Computed values

Cs2TeSe2 in Cmc21, (101) surface / r²SCAN+rVV10 / γ_surf 0.31 J m⁻²
orthorhombic BFe in Pnma / GGA-PBEsol / density 7.18 g/cm^3 / formation energy ΔE_cp relative to the most competing phases -60 meV per atom / total density of states (TDOS) at E_F 0.82 per eV per atom; vs lab value: density = 6.706 g/cm³ (X-ray)
triclinic BaF4Sb4Se8Sr3 in P1 / r²SCAN+rVV10 / shear modulus μ 9 GPa / Young's modulus (Y) 24 GPa
monoclinic PSbSnZn in Cc / an optimally tuned hybrid (PBE-based) / tuned amount of Fock exchange in the short range 24.9 % / spread Ω of the Wannier function used in the optimal tuning 4.12 Å²